crystal  symmetry  theory  remark  K0 [GPa]  observed
Ti₂NiAl₃  Pmm2  EAM (force field)  -  85  -
InScO₃  C2/m  MACE-MPA-0 (machine-learned potential)  -  143  -
wurtzite AlSb  P63mc  RPBE  -  48  AlSb (sphalerite, F-43m): bulk modulus = 59.3 GPa (300 K, from elastic constants, ultrasonic wave propagation)
YSc₂N₃  P2/m  SevenNet-l3i5 (machine-learned potential)  -  181  -
TiMoCo₃Al₃  R3̄m  MACE-MPA-0 (machine-learned potential)  -  146  -
IrPt₂NiSi₄  Pm  MACE-MPA-0 (machine-learned potential)  -  183  -
GePb₄  R3̄m  DFT-PBEsol  -  34  -
In₄CN₃  Pm3̄m  DFT-PBEsol  -  168  -
WTi₂VO₈  C2/m  PET-OMat-S (machine-learned potential)  -  207  -
ordered Sc₀.₈Al₀.₂N  Immm  DFT-r2SCAN  -  220  -
elemental silicon  Pm3̄m  DFT-PBE  -  101  Si (diamond, Fd-3m): bulk modulus = 98 GPa
NbTiCo₄  F4̄3m  SevenNet-0 (machine-learned potential)  -  196  -
Al4NPAs2  P-42m  PET-OMat-S (machine-learned potential)  -  88  -
CoAl7  P-6m2  PET-OMat-S (machine-learned potential)  -  83  -
LaZnSbSe  P4/nmm  SevenNet-l3i5 (machine-learned potential)  doubtful: it relaxed to a cell whose proportions differ from the given one's by over 8%  53  -
face-centered cubic elemental ruthenium  -  WC  -  333  Ru (P63/mmc): bulk modulus = 316 GPa